At the HSE06 hybrid DFT level, Na3Li2SbO5 [Cm, monoclinic] shows a ΔE_mix vs. C2/m Li5SbO5 and C2/m Na5SbO5 of 35.98 meV per atom.